First-principles data

[rev-vdW-DF2 on r2SCAN+rVV10 geometries] amorphous MgAl2O4, one N2 molecule, at one cell's bottleneck, in a ring of 3 Al, 2 Mg and 5 O atoms, centred 1.63 Å from the nearest atom of the undisturbed glass, closest contact N to O 2.28 Å (remark: not checked against measurements; a learned potential made the glass; bonds of the glass change; a lower path may be missing; the gas is partly an ion, which semilocal DFT favours): energy barrier for diffusion along the easiest path through the glass (highest point minus lowest-energy site) = 3.02 eV